{"formula": "clean Co(0001) surface", "case": "etch step NF3(g) → 2 F (each on 3 Co) + NF (on 3 Co) (NF3 breaking its N-F bond), 0.84 nm² cell", "xc": "r2SCAN+rVV10", "interatomic F-N distance in the activated complex (bond cleaved by the reaction) [Å]": 1.52, "ω_imag at the TS, lower bound on its absolute value [cm^-1]": 239}
{"formula": "clean (001) facet of m-WO3", "case": "etch step NF3(g) → 2 F (each on 1 W) + NF (on 1 O) (NF3 breaking its N-F bond), 1.08 nm² cell", "xc": "r2SCAN+rVV10", "interatomic F-N distance in the activated complex (bond cleaved by the reaction) [Å]": 2.05, "ω_imag at the TS, lower bound on its absolute value [cm^-1]": 225}